Computed values

When an N atom (in C8H20HfN2; bonded to 2 C and Hf; one of 2 alike) of the adsorbed product of the step O-H* + O-Hf(NEt2)3* → (O)2Hf(NEt2)2* + HNEt2 (earlier: Hf(NEt2)4 binds at O-H and loses NEt2 as HNEt2) on amorphous SiO2 with 4.1 OH per nm² (coverage 0.69 per nm²) is calculated with PBEsol ΔSCF on r²SCAN+rVV10 geometries (remark: its lab check passed, but had no case like this; one small patch, and a learned potential made the glass; the surface is metastable, as it has a lower form; the product may have lower forms), the core-level N 1s binding energy (from the vacuum level of the adsorbate-free surface, calibrated to one measured line) is 402.86 eV.
We ran PBEsol ΔSCF on r²SCAN+rVV10 geometries on a surface N atom (bonded to 3 Si, and to Hf of the adsorbate; 2.1 Å below the adsorbate-free surface's top heavy atom) beside the adsorbed product of the step N-H* + HfCl4 → N-HfCl3* + HCl on amorphous Si$_{3}$N$_{4}$ with areal densities of 4.3 × 10¹⁴ NH$_{2}$/cm² and 4.3 × 10¹⁴ NH/cm² (surface coverage 0.86 nm⁻²) (remark: its lab check passed, but had no case like this; one small patch, and a learned potential made the glass; the surface is metastable, as it has a lower form; the product may have lower forms) and found that its core-level N 1s binding energy (from the vacuum level of the adsorbate-free surface, calibrated to one measured line) is 401.80 eV and its core-level N 1s binding-energy shift (relative to the substrate's own line) is 0.63 eV.
When an N atom (bonded to H and 2 C) of intact adsorbed imidazole on (2×2)-O/Ru(0001) (0.25 ML, hcp hollow) (surface coverage 0.99 nm⁻²) is calculated with PBEsol ΔSCF on r²SCAN+rVV10 geometries (remark: its lab check passed, but had no case like this; the hole is probably overscreened in this small cell), the core-level N 1s binding energy (from the Fermi level, calibrated to one measured line) is 401.25 eV.
We ran HSE06 ΔSCF on r²SCAN+rVV10 geometries on an N atom (bonded to 2 C and Zr) of intact adsorbed ZrCp(NMe2)3 on bare, unpassivated (0001) surface of the α polymorph of Al$_{2}$O$_{3}$ (surface coverage 0.73 nm⁻²) (remark: its lab check passed, but had no case like this; partly dissociated, with a bond stretched by over 18%; at best metastable, as a reacted form is lower) and found that its core-level N 1s binding energy (from the vacuum level of the adsorbate-free surface, calibrated to one measured line) is 402.88 eV.
When an N atom (in C4H12N2Si; bonded to 2 C and Si, and to Al of the surface) of reacted SiH2(NMe2)2 (split into C4H12N2Si (on Al and Ru) and 2 × H (on Ru)) on bare RuAl (110) substrate (surface coverage 1.00 nm⁻²) is calculated with RPBE ΔSCF on r²SCAN+rVV10 geometries (remark: its lab check passed, but had no case like this; other products may be lower), the core-level N 1s binding energy (from the Fermi level, calibrated to one measured line) is 398.66 eV.
When a surface N atom (bonded to 5 Ti, and to Ti of the adsorbate; 0.1 Å above the adsorbate-free surface's top heavy atom) beside intact adsorbed TiCl4 on bare TiN (100) substrate (surface coverage 0.86 nm⁻²) is calculated with PBEsol ΔSCF on r²SCAN+rVV10 geometries (remark: its lab check passed, but had no case like this), the core-level N 1s binding energy (from the Fermi level, calibrated to one measured line) is 397.82 eV and the core-level N 1s binding-energy shift (relative to the substrate's own line) is 0.39 eV.
We ran PBEsol ΔSCF on r²SCAN+rVV10 geometries on a surface N atom (bonded to 3 Al, and to Al of the adsorbate; 1.6 Å below the adsorbate-free surface's top heavy atom) beside the adsorbed product of the step N-H* + N-AlMe2* → (N)2AlMe* + CH4 (earlier: AlMe3 monomer binds at N-H and loses Me as CH4) on AlN (10$\bar{1}$0) face with all top aluminum sites singly occupied by NH$_{2}$ and all top nitrogen sites singly occupied by hydrogen (surface coverage 1.08 nm⁻²) (remark: its lab check passed, but had no case like this; the product may have lower forms) and found that its core-level N 1s binding energy (from the vacuum level of the adsorbate-free surface, calibrated to one measured line) is 401.06 eV and its core-level N 1s binding-energy shift (relative to the substrate's own line) is 0.12 eV.
When an N atom (in N2; bonded to N) of reacted N2O (split into N2 (on Mo) and O (on Mo)) on Mo(110), with half a layer of O in threefold hollows (2×1) (coverage 0.89 per nm²) is calculated with PBEsol ΔSCF on r²SCAN+rVV10 geometries (remark: other products may be lower), the core-level N 1s binding energy (from the Fermi level, calibrated to one measured line) is 398.95 eV.
When an N atom (in C6H18N3Sn; bonded to 2 C and Sn; one of 3 alike) of reacted Sn(NMe2)4 (split into C6H18N3Sn (on Ge) and C2H6N (on Si)) on Si$_{0.5}$Ge$_{0.5}$(100)-(2×1) with the dangling bond of every dimer atom saturated by one H (surface coverage 0.82 nm⁻²) is calculated with r²SCAN ΔSCF on r²SCAN+rVV10 geometries (remark: its lab check passed, but had no case like this; one random arrangement of the alloy; other products may be lower), the core-level N 1s binding energy (from the vacuum level of the adsorbate-free surface, calibrated to one measured line) is 402.29 eV.
When an N atom (in C6H18N3Ti; bonded to 2 C and Ti; one of 3 alike) of the adsorbed product of the step Si-H* + Ti(NMe2)4 → Si-Ti(NMe2)3* + HNMe2 on Si(100)-(2×1):H with H–Si–Si–H dimers (surface coverage 0.85 nm⁻²) is calculated with r²SCAN ΔSCF on r²SCAN+rVV10 geometries (remark: its lab check passed, but had no case like this; the product may have lower forms), the core-level N 1s binding energy (from the vacuum level of the adsorbate-free surface, calibrated to one measured line) is 402.96 eV.
We ran HSE06 ΔSCF on an added N atom (bonded to 1 Si at 1.69 Å, 1 Ga at 1.90 Å and 1 In at 2.09 Å; 0.9 Å into the amorphous InGaZnO4 from the interface) at an O vacancy with added N (charge -1; 0.9 Å into the amorphous InGaZnO4 from the interface) in a stack of amorphous SiO$_{2}$ film on amorphous InGaZnO$_{4}$ (remark: atoms' shifts narrowly missed their lab check; one small model of the interface) and found that its core-level N 1s binding energy (from the valence band maximum of amorphous InGaZnO4, calibrated to one measured line) is 393.00 eV.